{"formula": "Im-3 IrP3(110) on Fd-3m Ge(110), fit 2", "xc": "r2SCAN+rVV10", "work of interfacial separation [J/m²]": 2.23, "closest atomic contact across the interface [Å]": 2.34, "dipole potential step across the interface [eV]": -0.134}
{"formula": "In(110) with a Hf5Te4(110) overlayer", "xc": "r2SCAN+rVV10", "work of interfacial separation [J/m²]": 1.03, "closest atomic contact across the interface [Å]": 3.01, "ΔΦ (film relative to the substrate) [eV]": -0.646}